[harmonic transition-state theory on rev-vdW-DF2] reaction SiHCl3* → SiHCl2* + Cl* on Si-terminated C54-TiSi2(111) precovered with 10.3 Cl per nm², 1.36 nm² cell (remark: this method missed its lab check on clean surfaces' barriers; the layer has a lower arrangement that the search missed; the surface itself rearranges; counts from the reactant's rearranged layer; the top may be too high, as its layer is in a higher form than the reactant's; may include a further rebuilding of the surface): log10 of the reaction probability per collision from the gas (300 °C, if the layer doesn't block it) = -21.4
[r2SCAN on HSE06 geometries] wurtzite aluminum nitride, Ta atom occupying an Al lattice site, charge 0, spin 1, about C3v symmetry, nucleus: N with 3 Al at 1.87 to 1.88 Å and 1 Ta at 2.21 Å, 2.21 Å from the atom with the most spin: quadrupole coupling eQVzz/h of ¹⁴N = 0.43 MHz, net spin on the atom (in its Voronoi cell) = 0.079 electrons
[r2SCAN meta-GGA] amorphous ternary oxide containing indium and gallium in a mole ratio of 1 to 2, Ga atom (bonded to 4 O; to 5 O without the defect; 2.79 Å from the defect) at an O vacancy (charge 0; the missing O was bonded to 1 In and 2 Ga; nearest metals In at 1.7 Å, Ga at 1.8 Å, Ga at 2.8 Å, Ga at 3.1 Å and In at 3.3 Å) (remark: such values missed their lab check; a learned potential made the glass; includes a lasting rearrangement of the glass): quadrupole coupling C_Q of ⁷¹Ga = -32.1 MHz, field-gradient asymmetry η = 0.61
[harmonic transition-state theory on optB88-vdW//rev-vdW-DF2] reaction vtms* → Si(CH3)3* + CH2CH* on Al/Cu-terminated η2-CuAl(001) (axes b < c < a), vtms: vinyltrimethylsilane, SiC5H12 (remark: the same calculation in rev-vdW-DF2 missed its lab check on barriers): log10 of the forward rate constant in s⁻¹ (200 °C) = -5.1, log10 of the forward rate constant in s⁻¹ (300 °C) = -2.0, log10 of the forward rate constant in s⁻¹ (400 °C) = 0.3, log10 of the backward rate constant in s⁻¹ (300 °C, per site at unit coverages) = 2.9, log10 of the reaction probability per collision from the gas (300 °C) = -4.3
[HSE06 hybrid DFT] one H₂O added to a-Ga-Zn-O (Ga:Zn = 1:2), either as a molecule or as 2 OH, mean over sites beside voids, Fermi level at the conduction band minimum, against water vapour (remark: a learned potential made the glass; not checked against measurements, and a related check on crystals missed; without dispersion): formation energy (charge 0, as two hydroxyls) = -1.12 eV, formation energy (charge 0, as a whole molecule) = -0.69 eV
[r2SCAN+rVV10] polar orthorhombic ZrO2 (space group Pca2_1) with 3.12% of the cations replaced by Ge and 3.12% by Sn, stress-free, one quasi-random Zr30GeSnO64 cell, uniform polarization reversal with oxygen crossing the cation planes, through Pbcm (remark: this method missed its lab check; real films switch at far lower fields): intrinsic coercive field from the path's steepest slope (forward) = 14.7 MV/cm, intrinsic coercive field from the path's steepest slope (backward) = 14.6 MV/cm
[DFT (PBEsol)] amorphous SiO2 with a surface OH density of 4.1 nm⁻², band of the Si-O stretch of OH bonded to Ru and Si (one mode per cell) at the reacting site before the step O-H* + O-Ru(EtCp)* → (O)2Ru* + EtCpH (earlier: Ru(EtCp)(dmpd) binds at O-H and loses dmpd as Hdmpd; dmpd = 2,4-dimethylpentadienyl), 1.5 nm² cell (remark: one small patch, and a learned potential made the glass): mean length of the stretching bonds = 1.664 Å
[ωB97X-D3(BJ)] encounter complex of the gas-phase protolysis NiCl2 + (CH3)2NNH2 → Ni(CH3N(CH3)NH)Cl + HCl, triplet: H-Cl distance (bond that the reaction forms) = 3.20 Å, H-Cl Mayer bond order (bond that the reaction forms) = 0.00
[optB86b-vdW on r2SCAN geometries] Mo3Al (#223), Mn atom occupying a Mo lattice site, rich limits set by the pure elements or spontaneous vacancies, ignoring other compounds (remark: not checked against measurements): solution energy (Mo-rich, Mn from bulk Mn) = 0.58 eV, solution energy (Al-rich, Mn from bulk Mn) = 0.28 eV
[r2SCAN meta-GGA] Hf0.25Zr0.75O2 in the tetragonal P42/nmc structure with Al replacing 6.25% of the cations, charge-balanced by vacancies on 1.56% of the O sites, stress-free, one quasi-random Zr23Hf7Al2O63 cell (remark: not checked against measurements): shortest edge of the pseudocubic cell = 5.069 Å, middle edge of the pseudocubic cell = 5.070 Å, longest edge of the pseudocubic cell = 5.216 Å
[PBEsol on rescaled r2SCAN geometries] ditantalum nitride (#164), freestanding 0.65-nm-diameter nanowire oriented along the [0001] direction, 12 atoms per repeat, as Ta8N4: density of states at the Fermi level = 0.949 states/(eV atom)
[DD-r2SCAN] beta-Ga2O3 (C2/m), Pd on Ga's site, on the Ga site with 6 O neighbours at a mean 2.00 Å, net spin 0 μB at charge +1 and 1 μB at charge 0 (remark: such barriers missed their lab check, and real ones can be far lower): Marcus capture barrier (electron capture at charge +1) = 0.36 eV
[r2SCAN-D4/SMD//B3LYP-D4] aqueous etch step in which water breaks the Ge-O bond of Ge(OH)3-OSiH3 (cluster model for SiGe oxide), no further explicit waters, etchant at 1 mol/L, direct path with no adduct (remark: this method missed its lab check): Gibbs energy barrier at 25 °C (largest rise from the reactants or any minimum reached first) = 93.0 kJ/mol, log10 of the Eyring rate per bond in s⁻¹ (25 °C, in pure water) = -3.5
[LAK on r2SCAN geometries] amorphous ternary oxide containing gallium and zinc in a mole ratio of 5 to 1, Ga atom (bonded to 4 O; 2.84 Å from the defect) at an O vacancy holding two H (charge +2; as one H on metal and a hydroxyl; the missing O was bonded to 3 Ga; nearest metals Ga at 1.6 Å, Ga at 2.6 Å, Ga at 3.0 Å, Ga at 3.3 Å and Ga at 3.3 Å) (remark: such values missed their lab check; a learned potential made the glass): quadrupole coupling C_Q of ⁷¹Ga = -19.2 MHz
[r2SCAN meta-GGA] amorphous ternary oxide containing gallium and zinc in a mole ratio of 1 to 1, O atom (bonded to 2 Ga and 1 Zn; 2.76 Å from the defect) at an O vacancy with one H 2.8 Å away (charge -1; as H on metal; the missing O was bonded to 2 Ga and 1 Zn; the metals nearest to the vacant site are Ga at 1.5 Å, Zn at 1.9 Å, Ga at 2.1 Å, Zn at 3.3 Å and Ga at 3.4 Å) (remark: such values missed their lab check; a learned potential made the glass; metals trap two of the electrons): quadrupole coupling C_Q of ¹⁷O = 5.04 MHz, field-gradient asymmetry η = 0.61
[PBEsol on r2SCAN+rVV10 geometries] freestanding (100)-oriented ZrO2 thin film 6 cation layers thick, cut from the ferroelectric orthorhombic Pca2_1 phase, polar axis c, 1×2 cell, bare, doped with 1 Be for Zr and 1 O vacancy per 51 Å² cell, dopants in the outermost cation layer (remark: the same calculation in r2SCAN+rVV10 missed its lab check; the doped film is only metastable with the dopants in the middle; includes a rearrangement of a face with the dopants in the middle): segregation energy from the film's middle (negative if favorable) = -1.868 eV per Be
[HSE06 on r2SCAN geometries] cubic BN (F-43m) with Cd on 6.25% of the B sites (5.3×10²¹ cm⁻³), periodic array of neutral dopants, at the undoped r2SCAN lattice, no spin-orbit coupling (remark: not checked against measurements): calculated band gap of the undoped host = 5.787 eV
[HSE06 on r2SCAN geometries] a-In–Ga–Zn–O with cation ratio In:Ga:Zn = 4:1:1, O atom (bonded to 2 In, 1 Ga and 1 Zn; 2.83 Å from the defect) at an O vacancy holding one H (charge +1; as H on metal; the missing O was bonded to 3 In; nearest metals In at 2.1 Å, In at 2.2 Å, In at 2.9 Å, In at 3.7 Å and In at 3.7 Å) (remark: such values missed their lab check; a learned potential made the glass): quadrupole coupling C_Q of ¹⁷O = 2.82 MHz
[r2SCAN + T-matrix and Boltzmann transport] beta-silicon carbide, Sn atom occupying a C lattice site, charge +3, 3 unpaired electrons, no free-carrier scattering, 1e20 defects/cm³, 300 K, relaxation-time approximation (remark: this method missed its lab check on dopants that give free carriers; the defect's scattering is probably a little low; leaves out scattering by the defect's spin or reorientation; may not be converged in the phonon mesh): phonon frequency (below which 50% of the heat is carried) = 3.8 THz, phonon mean free path (below which 50% of the heat is carried) = 290 nm
[r2SCAN+rVV10] bare Au(111), reaction H2O → OH* + H* (dissociative adsorption), 1.16 nm² cell: zero-point correction to the activation barrier (from the adsorbed state) = -0.15 eV, zero-point correction to the transition-state energy (relative to the separated reactants) = -0.10 eV, zero-point correction to the adsorption energy before reaction = 0.05 eV, zero-point correction to the reaction energy (from the separated reactants to the product) = -0.07 eV
[LC-ωPBE-D3(BJ)/SMD//B3LYP-D4] the aqueous cleavage of the Sn-O bond of SnF3-OSi(OH)3 (a cluster model of a silicate of Sn) by acid hydrolysis with H3O⁺, 3 further explicit waters, etchant at 1 mol/L, hydrolysis (remark: this method missed its lab check; the change with temperature is unreliable; the metal has fewer neighbors than in many solids, so may react far more easily than its film; the metal may hold too few waters; ωB97M-V's barriers on metals are below measured ones; forms with a further bridge, which can be much lower, were left out): log10 of the Eyring rate per bond in s⁻¹ (80 °C, 1 mol/L of etchant) = 4.6, log10 of the Eyring rate per bond in s⁻¹ (160 °C, 1 mol/L of etchant) = 6.3
[HSE06 hybrid DFT] zinc-blende InP (F-43m), In on P's site, charge -1, spin 1/2, about Cs symmetry, nucleus: P with 4 In at 2.54 to 2.57 Å, 4.32 Å from the atom with the most spin (remark: the isotropic part lacks core polarization): principal ³¹P hyperfine value (smallest in size) = 31.0 MHz, principal ³¹P hyperfine value (middle in size) = 33.0 MHz, principal ³¹P hyperfine value (largest in size) = 72.1 MHz
[DD-PBE0 on HSE06 geometries] α-Al2O3 (R-3c), Ca on Al's site, charge +1, spin 1, about C1 symmetry, nucleus: Al with 6 O at 1.80 to 2.12 Å, 2.12 Å from the atom with the most spin (remark: the isotropic part lacks core polarization): isotropic ²⁷Al hyperfine coupling a = -14.1 MHz, axial ²⁷Al hyperfine coupling b (A∥ = a + 2b) = 0.36 MHz
[HSE06 on r2SCAN geometries] a-In–Ga–Zn–O with cation ratio In:Ga:Zn = 1:1:2, H on metal at an O vacancy holding one H (charge -1; with two electrons trapped on metals) (remark: such values missed their lab check, which had only other elements; a learned potential made the glass; most sites may ionize in a larger cell; some sites include a lasting rearrangement of the glass; most sites are probably less stable than at charge +1): size of the quadrupole coupling C_Q of ²H (mean over the 7 sites where it's bonded to 2 Zn) = 0.054 MHz
[r2SCAN ΔSCF] a-In–Ga–Zn–O with cation ratio In:Ga:Zn = 1:2:1, O atom (neighbours Ga at 1.87 Å (which has 4 O), Zn at 2.08 Å (4 O), In at 2.18 Å (6 O), In at 2.40 Å (6 O); 2.6 Å from the defect) at an O vacancy (charge +2; the missing O was bonded to 1 In and 2 Ga; nearest metals In at 2.4 Å, Ga at 2.4 Å, Zn at 2.7 Å, Zn at 2.8 Å and Zn at 3.0 Å) (remark: not checked against measurements; a learned potential made the glass; without the cell's charged background, about 0.2 eV higher per unit of positive charge): core-level O 1s binding-energy shift (relative to its element's mean in the defect-free film) = 0.05 eV
[rev-vdW-DF2//r2SCAN+rVV10] ScF3(100) slab at its fivefold-coordinated site, reaction Sc(N2H4)* + 3 F* → Sc vacancy + ScF3(N2H4)(g) at a top Sc atom (originally bonded to 5 F), 1.62 nm² cell (remark: not checked against measurements; includes a rearrangement of the surface; the vacancy's form may be peculiar to r2SCAN+rVV10): desorption energy of the etch product = 5.46 eV
[r2SCAN meta-GGA] amorphous ternary oxide containing gallium and zinc in a mole ratio of 1 to 5, Zn atom (neighbours O at 1.95, 1.96 and 1.97 Å; nearest metal Ga at 2.68 Å; 4.86 Å from the defect) at an O vacancy holding one H (charge 0; as H on metal; the missing O was bonded to 1 Ga and 2 Zn; nearest metals Zn at 1.8 Å, Zn at 2.1 Å, Zn at 2.7 Å, Ga at 2.7 Å and Zn at 2.8 Å) (remark: not checked against measurements; a learned potential made the glass; the isotropic part lacks core polarization; this form is never the stable one in HSE06): isotropic ⁶⁷Zn hyperfine coupling = 259 MHz, principal ⁶⁷Zn hyperfine value (smallest in size) = 249 MHz, principal ⁶⁷Zn hyperfine value (middle in size) = 250 MHz, principal ⁶⁷Zn hyperfine value (largest in size) = 279 MHz
[PBEsol ΔSCF on r2SCAN+rVV10 geometries] amorphous HfO2 with 6.7 F per nm², O atom (bonded to H and C, and to Hf of the surface; donating an H bond to F) of intact adsorbed iPrOH, coverage 0.84 per nm² (remark: its lab check passed, but had no case like this; one small patch, and a learned potential made the glass; the surface is metastable, as it has a lower form; a bond of the surface opens): core-level O 1s binding energy (from the vacuum level of the adsorbate-free surface, calibrated to one measured line) = 539.04 eV, core-level O 1s binding-energy shift (relative to the substrate's own line) = 3.26 eV
[DFT (PBEsol)] clean Ta(110), band of the skeletal bend at CH bonded to two C and Ru (mixed with the skeletal bend at Ru bonded to five C and four Ta; bend of CH bonded to two C and Ru; the higher in wavenumber of 2 such; 2 modes per cell) at the reacting site after the step RuCp2 → Ru(C5H5)* + C5H5*, 1.2 nm² cell (remark: such values missed their lab check in r2SCAN+rVV10; the product may have lower forms): harmonic wavenumber (intensity-weighted mean) = 802 cm-1
[r2SCAN with half a core hole] amorphous ternary oxide containing indium and zinc in a mole ratio of 1 to 3, O atom (neighbours Zn at 1.94 Å (which has 4 O), Zn at 2.00 Å (3 O), Zn at 2.00 Å (4 O), Zn at 2.13 Å (4 O); 2.59 Å from the defect) at an O vacancy (charge 0; the missing O was bonded to 4 Zn; nearest metals Zn at 1.6 Å, Zn at 1.8 Å, Zn at 1.9 Å, Zn at 2.1 Å and Zn at 3.5 Å) (remark: such values missed their lab check; a learned potential made the glass): shift of the onset of the O K-edge absorption (relative to the same atom without the defect) = 0.10 eV, shift of the centroid of the O K-edge absorption (relative to the same atom without the defect) = 0.04 eV
[optB88-vdW//rev-vdW-DF2] the reaction Ru(acac)2(CO)2* + H* → Ru(acac)(CO)2* + Hacac* on Ru(10-15), Hacac: acetylacetone (enol), acac: acetylacetonate (remark: this method puts whole depositions too far uphill): reaction energy (each species adsorbed separately) = -1.89 eV
[DFT (PBEsol)] germanium-I, substitutional Al dopant adjacent to a Li interstitial, at the measured lattice, charge 0, C3v symmetry, local vibrational mode: the highest of 4, shared by the defect's Al and Li: harmonic wavenumber (64-site cell, one k-point) = 440 cm-1